First-principles data

[r²SCAN+rVV10] monoclinic LiInTeS (Cc): magnitude of e²qQ/h at the In site = 18.8 MHz, highest pure quadrupole resonance frequency of indium = 3.11 MHz, electric field gradient V_zz at Te = -38.7 ×10²¹ V/m², EFG asymmetry (Te) = 0.53, electric field gradient V_zz at S = -9.65 ×10²¹ V/m², EFG asymmetry (S) = 0.87
[r²SCAN+rVV10] orthorhombic Sr2MnInSe5 (Cmc2_1): magnitude of e²qQ/h at the In site = 184 MHz, highest pure quadrupole resonance frequency of indium = 28.6 MHz
[r²SCAN+rVV10] tetragonal SrYb2SbBr3 (P4/mmm): magnitude of e²qQ/h at the Sb site = 51.1 MHz, highest pure quadrupole resonance frequency of antimony = 15.3 MHz
[r²SCAN+rVV10] triclinic PtC10N2H8Cl2F2 (P-1): magnitude of e²qQ/h at the Cl site = 41.2 MHz, highest pure quadrupole resonance frequency of chlorine = 20.7 MHz, electric field gradient V_zz at F = 27.9 ×10²¹ V/m², EFG asymmetry (F) = 0.18
[r²SCAN+U] orthorhombic lanthanum cobaltite (Pnma): magnitude of e²qQ/h at the Co site = 114 MHz, highest pure quadrupole resonance frequency of cobalt = 23.8 MHz
[DFT-r2SCAN] hexagonal SrPtAs (P-6m2): magnitude of e²qQ/h at the As site = 61.6 MHz, highest pure quadrupole resonance frequency of arsenic = 30.8 MHz
[DFT-r2SCAN] hexagonal LiTaSeS (P6_3mc): magnitude of e²qQ/h at the S site = 3.15 MHz, highest pure quadrupole resonance frequency of sulfur = 1.57 MHz
[r²SCAN+rVV10] monoclinic K2MnU2Te6 (C2/m): magnitude of e²qQ/h at the Mn site = 1.70 MHz, highest pure quadrupole resonance frequency of manganese = 0.469 MHz